Computed values

r²SCAN+rVV10 predicts that the reaction Hf(NMe2)4 → C8H23HfN4* + H* (by C-H scission; Hf(NMe2)4 = tetrakis(dimethylamido)hafnium) on bare Ru(0001) (1.01 nm² cell) (remark: not checked against measurements) has an adsorbed-product state energy with respect to the isolated reactants of -4.51 eV.